First-principles data

DFT-r2SCAN predicts that Ru interstitial in a-GeSe (charge state -1, EF at midgap, averaged over the lowest-energy site of each cell) (remark: not checked against measurements; a learned potential made the glass; charge or spin leaves the guest in some cells; an electronic state is unsure) has a solution energy relative to bulk Ru of -0.41 eV and a dissolution energy with respect to a free Ru atom of -6.68 eV. r2SCAN+rVV10 on rescaled r2SCAN geometries gives interstitial B in WN (Pm-3m) (most stable site, B next to 6 W, B taken from α-rhombohedral B) (remark: not checked against measurements) an E_sol (no ZPE) of -0.29 eV.